First-principles data

amorphous SiO2 with 4.1 OH per nm², trichloro(propyl)silane adsorbed, 1.45 nm² cell
functional: transition-state theory on rev-vdW-DF2//r²SCAN+rVV10
remark: not checked against measurements; one patch of a glass that a learned potential made; the slab has a lower form
Arrhenius parameter Ea of molecular desorption at 250 °C: 0.67 eV
log10(k_des/s⁻¹) for molecular desorption at 150 °C: 9.7
log10(k_des/s⁻¹) for molecular desorption at 250 °C: 11.2
log10(k_des/s⁻¹) for molecular desorption at 350 °C: 12.2
log10(k_des/s⁻¹) for molecular desorption at 450 °C: 12.9